HSE predicts that the omega-titanium (101̄1) surface (15.9 Å thick film) has a work function of 4.02 eV. Experimentally, Ti (P63/mmc) has a work function of 4.09 eV (thermionic emission).
WC gives the (101) surface of PtIn4 in P4/nbm (8.5 Å film) a work function of 4.22 eV.
HSEsol predicts that a (101̄0)-oriented film of La₆GaSn₂ (≈7-Å-thick layer, indices in the ordered crystal's lattice basis) has a work function of 2.84 eV.
HSE gives the (010) surface of Ba2Au2Sn in Immm (9.6 Å film) (remark: doubtful) a work function of 3.22 eV.
GGA-PBEsol predicts that the Sr₂CaMg₃ (110) surface in P4/mmm (8.6 Å thick film) has a work function of 2.98 eV.
GGA-PBEsol predicts that the CoPt₂ (001) surface in Cmcm (5.7 Å thick film) has a work function of 5.42 eV.
r²SCAN gives the (11-20) surface of RuNi2Cu2 in R-3m (6.4 Å film) (remark: doubtful) a work function of 4.45 eV.
AM05 gives the ScAgCuIn (110) surface in F4̄3m (6.9 Å thick film) a work function of 3.85 eV.
HISS gives the Sc₂Zn (100) surface in I4/mmm (6.5 Å thick film) a work function of 3.34 eV.
r²SCAN gives the Rh₅Zn (101) surface in P4/mmm (5.2 Å thick film) a work function of 4.71 eV.
r²SCAN gives the Sc₂Co₂Zn (100) surface in Immm (9.8 Å thick film) a work function of 3.87 eV.
r2SCAN+SOC gives the TaRh₃ (0001) surface in P6₃/mmc (6.6 Å thick film) a work function of 5.00 eV.
GGA-PBEsol predicts that the Ru₃Ni (112̄0) surface in P6̄m2 (4.0 Å thick film) has a work function of 4.51 eV.
TASK gives the Ta₃Ru (110) surface in Fm3̄m (6.8 Å thick film) a work function of 4.30 eV.
GGA-PBEsol gives the (110) surface of V5RhPt4 in P4/mmm (3.8 Å film) a work function of 4.71 eV.
GGA-PBEsol gives the (001) surface of La2In in Pnma (4.9 Å film) a work function of 3.18 eV.